Calculated properties

the dissociation of adsorbed AlHCl$_{2}$ into adsorbed AlHCl and Cl on Mo(110) was studied in r²SCAN+rVV10//rev-vdW-DF2 (remark: the same calculation in rev-vdW-DF2 missed its lab check; no saddle was found on the path), where its energy of the proposed path's top above the adsorbed reactant equals 0.00 eV and its energy of the proposed path's top relative to the gas-phase reactant equals -2.93 eV.